CuF₆Fr₂ in #225, Cl incorporated on the F sublattice (Cl(F)), 1 in 24
functional: rVV10+U
remark: doubtful: the cells may differ in a second way, such as a distortion that only some of them made, so their differences needn't come from the stated change
density of electronic states g(E) within roughly 0.4 eV on either side of the Fermi level: 0.566 states/eV per atom